second intermediate in the aqueous cleavage of the Si-O bond of Si(OH)2-O in the ring Si(OH)2O(SiH2O)3 (a cluster model of SiO2) by two HF, 3 further explicit waters, etchant at 1 mol/L, its parts already together, associative path; at this point: adduct | ωB97M-V/SMD//B3LYP-D4 | Wiberg bond index (WBI) for the Si-O bond to the departing group 0.69 | IAO-derived charge of the silicon center 1.91 e | q_IAO(leaving O) -1.01 e | Si-F Wiberg bond order (new bond) 0.49
ferroelectric orthorhombic hafnium(IV) oxide, La_Hf-V_O complex, charge-state-specific ground-state geometry | DD-r²SCAN (remark: not checked against measurements) | relaxation volume in charge state 0 8.7 Å³
HfO2:(Mg,Mo) in the polar Pca2₁ phase, on 3.12% and 3.12% of cation sites respectively, σ = 0, Hf30MgMoO64 SQS (one configuration), monodomain, direction 1 = longest axis, direction 3 = +P defined from the fluorite structure | DFT-LDA (remark: not checked against measurements) | elastic stiffness constant C44 91 GPa | elastic stiffness constant C55 96 GPa | elastic stiffness constant C66 136 GPa
bare Cu(111) surface, C atom (in C10H14CuO4; bonded to H and 2 C, and to Cu of the surface) of the adsorbed product of the step Cu(acac)2 → Cu(acac)* + acac*, adsorbed at a surface density of 1.14 × 10¹⁴ per cm² | RPBE ΔSCF on r²SCAN+rVV10 geometries (remark: its lab check passed, but had no case like this; the product may have lower forms) | C 1s core-level binding energy (CLBE, Fermi-level reference, aligned to one measured peak) 283.85 eV
interstitial Mn in organosilicate glass (SiCOH) with CH2 making up a quarter of the inter-silicon bridges, EF = E_CBM − Eg/2 | PBEsol on r²SCAN geometries (remark: not checked against measurements; the glass is a bond-switching model; no lower charge was tried) | equilibrium charge state 0.00 e
gas-phase dissociation CoCp(CO)(OH2)⁺ → CoCp(OH2) + CO⁺ | ωB97M-V//ωB97X-D3(BJ) (remark: not checked against measurements) | dissociation energy (T = 0 K) 9.32 eV
amorphous In-Ga-Zn oxide (In:Ga:Zn = 3:1:2), In atom (with a share of the trapped electrons; neighbours O at 2.08, 2.09, 2.14 and 2.14 Å; H at 1.98 Å; nearest metal Zn at 3.11 Å; 1.98 Å from the defect) at an O vacancy with one H 3.3 Å away (charge -1; as H on metal; the missing O was bonded to 3 In and 1 Zn; the metals nearest to the vacant site are In at 1.7 Å, In at 2.1 Å, In at 2.5 Å, In at 2.7 Å and Zn at 3.7 Å) | r2SCAN meta-GGA (remark: a learned potential made the glass; it may ionize in a larger cell; metals trap two of the electrons, and in HSE06 such forms are almost never as stable as charge +1) | number of s electrons gained within the atom's sphere on introducing the defect 0.06
hafnium(IV) silicate (HfSiO4) (space group I4_1/amd, no. 141), B_Si-P_Si complex, charge -1, spin 1/2, about C1 symmetry, nucleus: O with 1 P at 1.60 Å and 2 Hf at 2.21 to 2.27 Å, 1.6 Å from the atom with the most spin | PBEsol on HSE06 geometries (remark: this charge is never the stable one) | a_iso(¹⁷O) -21.4 MHz | ¹⁷O anisotropic HFCC A_aniso (A∥ = A_iso + 2A_aniso) -4.45 MHz | ¹⁷O quadrupole coupling constant -5.51 MHz | integrated spin magnetization in the atom's Voronoi volume 0.030 electrons
amorphous In-Ga-Zn oxide (In:Ga:Zn = 3:2:1), O atom (neighbours Ga at 1.85 Å (which has 4 O), Zn at 1.95 Å (4 O), In at 2.23 Å (5 O); 2.53 Å from the defect) at interstitial H (charge -1; as H on metal; nearest metals In at 1.8 Å, Zn at 2.1 Å, Ga at 2.7 Å, Zn at 3.1 Å and Ga at 3.5 Å) | LAK ΔSCF on r²SCAN geometries (remark: not checked against measurements; a learned potential made the glass; usually not the lowest form at this charge; without the cell's charged background, about 0.2 eV higher per unit of positive charge) | O 1s core-level binding energy shift relative to the O average in the defect-free film -0.37 eV
zirconium(IV) carbide (ZrC) (space group Fm-3m, no. 225), point defect Sb_Zr | r2SCAN meta-GGA | Bader charge on Sb 1.65 e | Sb site moment, m(Sb) 0 μB | relaxation volume 0.2 Å³ | d_min(Sb-C) 2.35 angstrom
initially clean monoclinic WO3(001) with 1.8 O per nm² each replaced by 2 F, removal of one surface atom as WO2F2(g), in-plane supercell area: 1.08 nm2 | HSE06//r²SCAN+rVV10 (remark: not checked against measurements; an upper bound) | removal energy at the easiest site found, with any ligands taken from the surface 2.41 eV
transition-state structure for B diffusing into RuAl(110) (Al/Ru termination), 1.3 B atoms per nm², between the lowest-energy surface and subsurface (depth ≤ 2.15 Å) sites | rev-vdW-DF2 | maximum host-atom displacement Δr_max 1.20 angstrom | elastic strain energy stored in the host lattice 1.74 eV